DFT results

Formula & Space group & Case & Theory & Remark & Result \\
\hline
Fe$_2$NiSn$_3$ & Cmmm & - & PBEsol+DMFT & - & largest lasting moment of a d shell in the paramagnet 1.102 μB; largest instantaneous moment of a d shell 1.977 μB; mass enhancement of the quasiparticles 2.789 \\
orthorhombic PtSi & Pnma & $\mathrm{Pd_{Si}}$ center, 1 in 16 & r²SCAN+SOC & doubtful: it includes the strain energy of another functional's geometry & substitution energy 0.00 eV \\
NaC (0 1 0) & Immm & 10.8 Å film & HSE & - & mean distance to the nearest neighbour 1.890 Å; distance between the film's outermost nuclei 8.976 Å; shortest distance between two atoms 1.252 Å \\
RuRhAl$_4$ & Cmmm & - & GGA-PBEsol & doubtful: it relaxed to a cell whose proportions differ from the given one's by over 8% & density of states within about 0.4 eV of the Fermi level 0.426 states/eV per atom; energy of mixing from RuAl2 and RhAl2 in the I4/mmm structure 29.22 meV/atom \\